MgZrPdZn (F-43m), neutral Mg vacancy, 32-atom cell by DFT (PBEsol) -> average DOS within approximately ±0.4 eV of the Fermi level 0.528 states/eV per atom
Al2PSb (I-42d) by BEEF-vdW (remark: doubtful: it includes the strain energy of another functional's geometry) -> formation energy per atom -0.36 eV atom⁻¹
Ge7 Ti10 (No. 162), Mn_{Ti} (site 2 of 3), 1 of 20 replaced by HSE03 -> average DOS within approximately ±0.4 eV of the Fermi level 0.497 states/eV per atom, DOS spin polarization near E_F 1.86 %, total spin moment m_s of the cell 1.931 Bohr magnetons, largest local spin magnetic moment μ_spin 3.968 Bohr magnetons
Co2AlSi (Fm-3m), (110) surface, 7.9 Å film by DFT (PBEsol) -> magnetization M 0.00 μB per atom
Pt4Ag (C2/m) by DFT (PBEsol) -> average DOS within approximately ±0.4 eV of the Fermi level 1.188 states/eV per atom, arithmetic mean of the Voigt and Reuss shear moduli 66.42 GPa, E_Hill 182.8 GPa, ν_H 0.376, polycrystalline longitudinal elastic wave velocity v_l 4.161 km/s, S-wave velocity of the polycrystalline material 1.854 km/s
potassium hexafluororhodate(IV) (K2RhF6) (No. 164) by SevenNet-0 (machine-learned potential) -> formation energy per atom -2.20 eV atom⁻¹
ordered SnS1.5Se0.5 (No. 156), Al_{Sn} (next to 6 S), 1 of 8 replaced by r²SCAN+rVV10 (remark: doubtful: it includes the strain energy of another functional's geometry) -> substitution energy E_sub -0.36 eV
Ag1 Cu1 Mg1 (No. 129), Fe_{Cu}, 1 of 8 replaced by HSE06 hybrid DFT -> average DOS within approximately ±0.4 eV of the Fermi level 0.253 states/eV per atom, DOS spin polarization near E_F -4.56 %, total spin moment m_s of the cell 2.857 Bohr magnetons, largest local spin magnetic moment μ_spin 2.985 Bohr magnetons
molybdenum hemicarbide (Mo2C) (No. 162), Mn_{Mo}, 1 of 18 replaced by DFT (PBEsol) -> average DOS within approximately ±0.4 eV of the Fermi level 0.655 states/eV per atom, DOS spin polarization near E_F 3.21 %, total spin moment m_s of the cell 2.304 Bohr magnetons, largest local spin magnetic moment μ_spin 1.990 Bohr magnetons
Ag1 Au1 In1 Y1 (No. 44) by rev-vdW-DF2 -> average DOS within approximately ±0.4 eV of the Fermi level 0.372 states/eV per atom
CrMnAl2, (110) film, about 10 Å thick, with Cd for the outermost Al by DFT (PBEsol) -> electron work function 4.49 eV
La4Pd2Ag5 (P2/m), (100) surface, 7.4 Å film by DFT (PBEsol) -> electron work function 3.88 eV
(0 0 1)-oriented Ag1 Al1 surface (No. 11), d_slab = 6.6 Å by HSEsol (remark: doubtful) -> average DOS within approximately ±0.2 eV of the Fermi level 0.195 states/eV per atom
ordered Si0.5Ge0.5S2 (No. 88) by MS2 (remark: doubtful: it includes the strain energy of another functional's geometry) -> GeS2–SiS2 mixing energy (P42/nmc endmembers as reference) -5.105 meV per atom
CaTi2Ga4 (I4/mmm), (100) surface, 6.8 Å film by r²SCAN+SOC -> electron work function 4.52 eV
(1 0 1)-oriented ordered IrIn0.2Ga0.8 surface (No. 123), d_slab = 11.8 Å by HSE06 hybrid DFT (remark: doubtful: it includes the strain energy of another functional's geometry) -> surface energy per unit area 2.22 J/m2
Ga2 Mg1 Zn6 (No. 71) by r²SCAN+D3(BJ) -> average DOS within approximately ±0.2 eV of the Fermi level 0.298 states/eV per atom
Nb1 Te6 Zr2 (No. 12) by r2SCAN meta-GGA (remark: doubtful: it includes the strain energy of another functional's geometry) -> formation energy per atom -0.85 eV atom⁻¹
Fr2 O4 Ta1 Tl1 (No. 44), neutral Tl_{Ta}, supercell size: 32 atoms by TASK -> total spin moment m_s of the cell 2 Bohr magnetons, largest local spin magnetic moment μ_spin 0.457 Bohr magnetons
Al2 Ni1 Sr1 (No. 160) by DFT (PBEsol) -> elastic constant C13 27.08 GPa, elastic constant C33 81.75 GPa, elastic constant C44 23.06 GPa, ν_H 0.257, polycrystalline longitudinal elastic wave velocity v_l 5.218 km/s, S-wave velocity of the polycrystalline material 2.986 km/s
Co2 Mn3 Ni4 Pt3 (No. 99) by r2SCAN meta-GGA -> cell length a 3.753 Å, cell parameter along the c axis 10.86 Å
Al1 Ni4 (No. 12), Sn_{Al}, 1 of 6 replaced by r²SCAN+rVV10 -> average DOS within approximately ±0.4 eV of the Fermi level 1.258 states/eV per atom
Cu2 Mg1 Se3 Si1 Te1 (No. 8) by HSE06 hybrid DFT -> theoretical largest energy gap near the Fermi level 1.807 eV, theoretical HOMO-LUMO energy gap ΔE_HL 1.807 eV
Fe2 Ga1 Ni1 (No. 123) by HSE06 hybrid DFT (remark: doubtful) -> formation energy per atom -0.24 eV atom⁻¹
B2 Mn1 Mo4 Si1 (No. 69), Cr_{Mo}, 1 of 16 replaced by DFT (PBEsol) (remark: not the ground state) -> cell length a 8.294 Å, length of lattice vector b 8.259 Å, cell parameter along the c axis 10.96 Å, mean dopant–neighbour distance over the 3 closest atoms 2.194 Å, relative change in mean atomic volume -1.012 %
CuBiO2 (C2/m), (010) surface, 5.4 Å film by r²SCAN+D3(BJ) -> CBM depth below vacuum 3.31 eV
(1 0 1)-oriented Al4 Ge2 La2 Ni1 surface (No. 139), d_slab = 4.1 Å by HSE06 hybrid DFT -> average DOS within approximately ±0.2 eV of the Fermi level 0.719 states/eV per atom
Si6 Ta1 Ti2 (No. 21) by HSE06 hybrid DFT -> formation energy per atom -0.58 eV atom⁻¹
strontium orthogermanate (Sr2GeO4) (No. 70), (0 1 0) surface plane, d_slab = 7.8 Å by rigid-ion Morse (force field) -> surface energy per unit area 0.84 J/m2
Ba2TiO4 (P21/c), Fe substituting for Ti, 1 in 4 by r²SCAN+rVV10 -> total spin moment m_s of the cell 4 Bohr magnetons, largest local spin magnetic moment μ_spin 2.914 Bohr magnetons
Ga1 La2 Sb4 (No. 115), neutral Ga_{La}, 28-atom supercell, elemental reference states by PET-OMAD-S (machine-learned potential) (remark: doubtful: it relaxed to a cell whose proportions differ from the given one's by over 8%) -> defect formation enthalpy ΔH_f 2.98 eV
Se2 Te1, Ga_{Te} in a sheet, 1 of 16 replaced by SCAN+rVV10 -> electron work function 5.83 eV